With PBEsol, we obtain for trigonal BaCaAu2Ag2 (P-3m1) (at 4 GPa) (remark: without LO-TO splitting) an ω_max(Γ) of 196 1/cm.
Calculations on cubic NbMn4Cd (F-43m) (in the NbMn4In lattice) with LDA yield a mean density of states in a window of roughly ±0.2 eV centred on EF of 1.480 states/eV per atom, an electron spin polarization in an energy window around EF of 22.94 % and a maximum local spin moment of 0.300 μB.
With vdW-DF3-opt2, we obtain for trigonal Hf2SSe2Te (P3m1) a volume per atom of 25 Å³/atom.
With r2SCAN, we obtain for IrRh2Zn (Cmmm) (remark: without LO-TO splitting) an ω_max(Γ) of 246 1/cm.
Calculations on BaZn2O3 (Immm) with r2SCAN yield an E_form of -2.1 eV/atom.
With SG4, we obtain for hexagonal MgSrCu2 (P6_3/mmc) an E_form of 0.0 eV/atom.
Measurements on unstrained Al4C3 (R-3m) find a = 3.33, c = 24.89 Å (X-ray diffraction). Measurements on unstrained Al4C3 (hexagonal, R-3m) find a density of 2.95 g/cm³ (298 K). Calculations on rhombohedral Al4C3 ((11-20) in-plane biaxial strain of -1.5%) with r2SCAN yield a lattice parameter c of 24.55 Å, a crystal density of 3.056 g/cm3, an avg. NN distance rNN of 1.940 Å, a distance from carbon to the closest atom in its first coordination shell of 1.892 Å, a first-shell C bond distance (max.) of 2.166 Å and a strain component in the direction normal to (11-20) of 0.789 %.
With HSE06, we obtain for rhombohedral MgBiO3 (R-3) an a-axis length of 5.554 Å, a lattice parameter c of 14.96 Å, a crystal density of 7.013 g/cm3, an avg. NN distance rNN of 2.072 Å, a distance from bismuth to the closest atom in its first coordination shell of 2.102 Å and a first-shell Bi bond distance (max.) of 2.340 Å.